Within LDA, the tetragonal polymorph of HfO$_{2}$ (P42/nmc) with 3.12% of its cation sites taken by Lu and 3.12% by Ta (relaxed lattice parameters and positions (zero stress), one Hf$_{30}$LuTaO$_{64}$ SQS, no configurational averaging) (remark: the same calculation in r2SCAN+rVV10 missed its lab check) is found to have an energy relative to the polar Pca21 phase of 64.1 meV per formula unit. tetragonal (P42/nmc) HfO$_{2}$ doped with Si on 6.25% of the cation sites, plus uncompensated vacancies on 3.12% of the O sites (relaxed lattice parameters and positions (zero stress), one Hf$_{30}$Si$_{2}$O$_{62}$ SQS, no configurational averaging) was studied in HSE06 on r2SCAN+rVV10 geometries (remark: the same calculation in r2SCAN+rVV10 missed its lab check), where its energy relative to the polar Pca21 phase equals -0.9 meV per formula unit. Gd-substituted m-phase Hf$_{0.5}$Zr$_{0.5}$O$_{2}$ (P21/c) with a Gd cation fraction of 12.5% and a compensating O-vacancy fraction of 3.12% (relaxed lattice parameters and positions (zero stress), one Hf$_{14}$Zr$_{14}$Gd$_{4}$O$_{62}$ SQS, no configurational averaging) was studied in PBEsol (remark: not checked against measurements), where its energy relative to the polar Pca21 phase equals -26.4 meV per formula unit. Within PBEsol, non-polar orthorhombic (Pbcn) HfO2 with Zr on 50% of the cation sites, with the dopants filling adjacent cation planes in turn, normal to the polar phase's b axis (unstrained Hf$_{16}$Zr$_{16}$O$_{64}$ supercell) (remark: not checked against measurements) is found to have an energy relative to the polar Pca21 phase of 85.1 meV per formula unit. monoclinic (P21/c) Hf0.5Zr0.5O2 with La on 12.5% of the cation sites and compensating vacancies on 3.12% of the O sites (stress-free, one quasi-random Hf14Zr14La4O62 cell) was studied in HSE06 on r2SCAN+rVV10 geometries (remark: not checked against measurements), where its energy relative to the polar Pca21 phase equals -27.5 meV per formula unit. vacancy-compensated Al-doped ZrO$_{2}$ in the antipolar Pbca structure, 6.25% Al on cation sites, 1.56% V_O on O sites (relaxed lattice parameters and positions (zero stress), one Zr$_{30}$Al$_{2}$O$_{63}$ SQS, no configurational averaging) was studied in PBEsol (remark: not checked against measurements), where its energy relative to the polar Pca21 phase equals 7.9 meV per formula unit. tetragonal (P42/nmc) ZrO2 with Mo on 6.25% of the cation sites and compensating vacancies on 3.12% of the cation sites (stress-free, one quasi-random Zr29Mo2O64 cell) was studied in r²SCAN (remark: the same calculation in r2SCAN+rVV10 missed its lab check), where its energy relative to the polar Pca21 phase equals -2.5 meV per formula unit. Within r2SCAN+rVV10, Co-substituted m-phase ZrO$_{2}$ (P21/c) with a Co cation fraction of 6.25% and a compensating O-vacancy fraction of 3.12% (relaxed lattice parameters and positions (zero stress), one Zr$_{30}$Co$_{2}$O$_{62}$ SQS, no configurational averaging) (remark: not checked against measurements) is found to have an energy relative to the polar Pca21 phase of -39.7 meV per formula unit. Within r²SCAN, Hf$_{0.5}$Zr$_{0.5}$O$_{2}$ in the tetragonal P42/nmc structure with Mn replacing 3.12% of the cations, charge-balanced by vacancies on 1.56% of the O sites (relaxed lattice parameters and positions (zero stress), one Zr$_{16}$Hf$_{15}$MnO$_{63}$ SQS, no configurational averaging) (remark: the same calculation in r2SCAN+rVV10 missed its lab check) is found to have an energy relative to the polar Pca21 phase of 42.8 meV per formula unit. Within r2SCAN+rVV10, nonpolar orthorhombic Pbcn Hf$_{0.5}$Zr$_{0.5}$O$_{2}$ co-doped with 3.12% Al on the cation sublattice and 1.56% F on the anion sublattice (relaxed lattice parameters and positions (zero stress), one Zr$_{16}$Hf$_{15}$AlO$_{63}$F SQS, no configurational averaging) (remark: not checked against measurements) is found to have an energy relative to the polar Pca21 phase of 75.9 meV per formula unit. Within PBEsol, lutetium and tantalum co-doped ZrO$_{2}$, antipolar orthorhombic phase (Pbca), at 12.5% and 12.5% of cation sites, respectively (relaxed lattice parameters and positions (zero stress), one Zr$_{24}$Lu$_{4}$Ta$_{4}$O$_{64}$ SQS, no configurational averaging) (remark: not checked against measurements) is found to have an energy relative to the polar Pca21 phase of -11.7 meV per formula unit. Hf$_{0.5}$Zr$_{0.5}$O$_{2}$ in the tetragonal P42/nmc structure with B replacing 6.25% of the cations, charge-balanced by vacancies on 1.56% of the O sites (relaxed lattice parameters and positions (zero stress), one Hf$_{15}$Zr$_{15}$B$_{2}$O$_{63}$ SQS, no configurational averaging) was studied in r2SCAN+rVV10 (remark: this method missed its lab check; the tetragonal cell is distorted, and is tetragonal only on average), where its energy relative to the polar Pca21 phase equals -10.1 meV per formula unit. Within PBEsol, P21/c monoclinic HfO$_{2}$ with 3.12% La and 3.12% Sc cation-site substitution and 1.56% compensating O-site vacancies (relaxed lattice parameters and positions (zero stress), one Hf$_{30}$LaScO$_{63}$ SQS, no configurational averaging) (remark: not checked against measurements) is found to have an energy relative to the polar Pca21 phase of -45.3 meV per formula unit. vacancy-compensated Ni-doped ZrO$_{2}$ in the antipolar Pbca structure, 6.25% Ni on cation sites, 3.12% V_O on O sites (relaxed lattice parameters and positions (zero stress), one Zr$_{30}$Ni$_{2}$O$_{62}$ SQS, no configurational averaging) was studied in LDA (remark: not checked against measurements), where its energy relative to the polar Pca21 phase equals -5.6 meV per formula unit. Ti-doped t-HfO$_{2}$ (P42/nmc, 6.25% Ti on cation sites) (relaxed lattice parameters and positions (zero stress), one Hf$_{30}$Ti$_{2}$O$_{64}$ SQS, no configurational averaging) was studied in LDA (remark: the same calculation in r2SCAN+rVV10 missed its lab check), where its energy relative to the polar Pca21 phase equals 58.7 meV per formula unit. HfO$_{2}$ (Pbcn, No. 60) with Sn substituting on 6.25% of the cation sites plus uncompensated vacancies on 1.56% of the O sublattice (relaxed lattice parameters and positions (zero stress), one Hf$_{30}$Sn$_{2}$O$_{63}$ SQS, no configurational averaging) was studied in HSE06 on r2SCAN+rVV10 geometries (remark: not checked against measurements), where its energy relative to the polar Pca21 phase equals -12.5 meV per formula unit. Within LDA, vacancy-compensated Co-doped HfO$_{2}$ in the antipolar Pbca structure, 9.38% Co on cation sites, 4.69% V_O on O sites (relaxed lattice parameters and positions (zero stress), one Hf$_{29}$Co$_{3}$O$_{61}$ SQS, no configurational averaging) (remark: not checked against measurements; a structure wasn't relaxed in its final electronic state) is found to have an energy relative to the polar Pca21 phase of -25.0 meV per formula unit. nonpolar orthorhombic Pbcn Hf$_{0.5}$Zr$_{0.5}$O$_{2}$ co-doped with 6.25% Nb on the cation sublattice and 3.12% N on the anion sublattice (relaxed lattice parameters and positions (zero stress), one Hf$_{15}$Zr$_{15}$Nb$_{2}$O$_{62}$N$_{2}$ SQS, no configurational averaging) was studied in r2SCAN+rVV10 (remark: not checked against measurements), where its energy relative to the polar Pca21 phase equals 74.8 meV per formula unit. Within LDA, P42/nmc-phase Hf$_{0.25}$Zr$_{0.75}$O$_{2}$ (tetragonal) (relaxed lattice parameters and positions (zero stress), one Zr$_{24}$Hf$_{8}$O$_{64}$ SQS, no configurational averaging) (remark: the same calculation in r2SCAN+rVV10 missed its lab check) is found to have an energy relative to the polar Pca21 phase of 24.6 meV per formula unit. Within r2SCAN+rVV10, antipolar orthorhombic (Pbca) ZrO2 with Ge on 3.12% of the cation sites and uncompensated vacancies on 1.56% of the O sites (stress-free, one quasi-random Zr31GeO63 cell) (remark: not checked against measurements) is found to have an energy relative to the polar Pca21 phase of -6.6 meV per formula unit. non-polar orthorhombic (Pbcn) Hf0.5Zr0.5O2 with Ce on 6.25% of the cation sites (stress-free, one quasi-random Hf15Zr15Ce2O64 cell) was studied in HSE06 on r2SCAN+rVV10 geometries (remark: not checked against measurements), where its energy relative to the polar Pca21 phase equals 23.2 meV per formula unit. Within HSE06 on r2SCAN+rVV10 geometries, tetragonal (P42/nmc) HfO2 with Zr on 75% of the cation sites, with the dopants filling adjacent cation planes in turn, normal to the polar phase's c axis (stress-free, Zr24Hf8O64 cell) (remark: the same calculation in r2SCAN+rVV10 missed its lab check) is found to have an energy relative to the polar Pca21 phase of 43.3 meV per formula unit. Within r²SCAN, aluminum and niobium co-doped HfO$_{2}$, antipolar orthorhombic phase (Pbca), at 3.12% and 3.12% of cation sites, respectively (relaxed lattice parameters and positions (zero stress), one Hf$_{30}$AlNbO$_{64}$ SQS, no configurational averaging) (remark: not checked against measurements) is found to have an energy relative to the polar Pca21 phase of -9.5 meV per formula unit. vacancy-compensated Ga-doped HfO$_{2}$ in the antipolar Pbca structure, 18.8% Ga on cation sites, 4.69% V_O on O sites (relaxed lattice parameters and positions (zero stress), one Hf$_{26}$Ga$_{6}$O$_{61}$ SQS, no configurational averaging) was studied in r²SCAN (remark: not checked against measurements), where its energy relative to the polar Pca21 phase equals -4.8 meV per formula unit. Mg-substituted m-phase ZrO$_{2}$ (P21/c) with a Mg cation fraction of 9.38% and a compensating O-vacancy fraction of 4.69% (relaxed lattice parameters and positions (zero stress), one Zr$_{29}$Mg$_{3}$O$_{61}$ SQS, no configurational averaging) was studied in r2SCAN+rVV10 (remark: not checked against measurements; a more distorted form of the stress-free polar phase is lower), where its energy relative to the polar Pca21 phase equals -27.1 meV per formula unit. yttrium and niobium co-doped ZrO$_{2}$, antipolar orthorhombic phase (Pbca), at 3.12% and 3.12% of cation sites, respectively (relaxed lattice parameters and positions (zero stress), one Zr$_{30}$YNbO$_{64}$ SQS, no configurational averaging) was studied in r²SCAN (remark: not checked against measurements), where its energy relative to the polar Pca21 phase equals -9.8 meV per formula unit. Within r2SCAN+rVV10, t-phase (P42/nmc) Hf$_{0.5}$Zr$_{0.5}$O$_{2}$ with Sc dopants on 6.25% of cation sites and both compensating (1.56%) and uncompensated (1.56%) vacancies on the O sublattice (relaxed lattice parameters and positions (zero stress), one Hf$_{15}$Zr$_{15}$Sc$_{2}$O$_{62}$ SQS, no configurational averaging) (remark: this method missed its lab check) is found to have an energy relative to the polar Pca21 phase of 24.3 meV per formula unit. La,Gd-codoped t-ZrO$_{2}$ (P42/nmc) with 6.25% La and 6.25% Gd on the cation sublattice and 3.12% of O sites vacant for charge compensation (relaxed lattice parameters and positions (zero stress), one Zr$_{28}$La$_{2}$Gd$_{2}$O$_{62}$ SQS, no configurational averaging) was studied in PBEsol (remark: the same calculation in r2SCAN+rVV10 missed its lab check; the polar phase is strongly distorted), where its energy relative to the polar Pca21 phase equals -33.0 meV per formula unit. Within r²SCAN, tetragonal (P42/nmc) Hf0.5Zr0.5O2 with Al on 6.25% of the cation sites, Ce on 3.12% of the cation sites and compensating vacancies on 1.56% of the O sites (stress-free, one quasi-random Zr15Hf14Al2CeO63 cell) (remark: the same calculation in r2SCAN+rVV10 missed its lab check; the tetragonal cell is distorted, and is tetragonal only on average) is found to have an energy relative to the polar Pca21 phase of -18.6 meV per formula unit. Within PBEsol, ZrO$_{2}$ in the antipolar Pbca structure with a cation-site Ce doping level of 3.12% (relaxed lattice parameters and positions (zero stress), one Zr$_{31}$CeO$_{64}$ SQS, no configurational averaging) (remark: not checked against measurements) is found to have an energy relative to the polar Pca21 phase of -9.7 meV per formula unit. Within r2SCAN+rVV10, Ge-doped t-Hf$_{0.5}$Zr$_{0.5}$O$_{2}$ (P42/nmc, 3.12% Ge on cation sites) (relaxed lattice parameters and positions (zero stress), one Zr$_{16}$Hf$_{15}$GeO$_{64}$ SQS, no configurational averaging) (remark: this method missed its lab check) is found to have an energy relative to the polar Pca21 phase of 21.8 meV per formula unit. monoclinic HfO$_{2}$ of space group P21/c doped with La at a 6.25% cation-site fraction and F at a 3.12% anion-site fraction (relaxed lattice parameters and positions (zero stress), one Hf$_{30}$La$_{2}$O$_{62}$F$_{2}$ SQS, no configurational averaging) was studied in HSE06 on r2SCAN+rVV10 geometries (remark: not checked against measurements), where its energy relative to the polar Pca21 phase equals -52.2 meV per formula unit.